Calculated properties

[r²SCAN] yttrium scandium antimonide (Y₂ScSb₃) (Immm): density of electronic states g(E) within roughly 0.4 eV on either side of the Fermi level = 0.138 states/eV per atom
[GGA-PBEsol] indium gold antimonide (In₂AuSb₃) (Cm): density of electronic states g(E) within roughly 0.4 eV on either side of the Fermi level = 0.476 states/eV per atom
[LDA] NbMo₃S₇Se (P3m1): density of electronic states g(E) within roughly 0.4 eV on either side of the Fermi level = 0.190 states/eV per atom
[r2SCAN+SOC] Ag6InSn (P4/mmm), Hg substituting for In, 1 in 4: density of electronic states g(E) within roughly 0.4 eV on either side of the Fermi level = 0.293 states/eV per atom
[GGA-PBE] Mo₄GaSe₄S₄ (Cm), neutral gallium self-interstitial (Gaᵢ), 26-site supercell (remark: doubtful): density of electronic states g(E) within roughly 0.4 eV on either side of the Fermi level = 0.210 states/eV per atom
[GGA-PBE] Au-Ag compound Au₃Ag₅ (P6̄m2), neutral missing silver atom (VAg) (site 1 of 3), 24-site supercell: density of electronic states g(E) within roughly 0.4 eV on either side of the Fermi level = 0.293 states/eV per atom
[GGA-PBE] NbSSe, two-dimensional structure: density of electronic states g(E) within roughly 0.4 eV on either side of the Fermi level = 0.567 states/eV per atom
[GGA-PBE] Be-Hf compound Be₅Hf (P6/mmm), neutral antisite beryllium on the hafnium sublattice (BeHf), 54-site supercell: density of electronic states g(E) within roughly 0.4 eV on either side of the Fermi level = 0.250 states/eV per atom
[r2SCAN+rVV10] titanium hafnium selenide (TiHfSe₄) (P3̄m1), bismuth incorporated on the hafnium sublattice (BiHf), 1 in every 4 substituted: density of electronic states g(E) within roughly 0.4 eV on either side of the Fermi level = 0.292 states/eV per atom
[r²SCAN] Li-Rh-Al compound LiRhAl₂ (Fm3̄m), silicon incorporated on the aluminum sublattice (SiAl), 1 in every 16 substituted: density of electronic states g(E) within roughly 0.4 eV on either side of the Fermi level = 0.342 states/eV per atom
[rVV10] Ge2InSbTe5 (P3m1), As substituting for Te (site 3 of 5), 1 in 20: density of electronic states g(E) within roughly 0.4 eV on either side of the Fermi level = 0.327 states/eV per atom
[GGA-PBEsol] Ru7Rh3 (P3m1): density of electronic states g(E) within roughly 0.4 eV on either side of the Fermi level = 0.957 states/eV per atom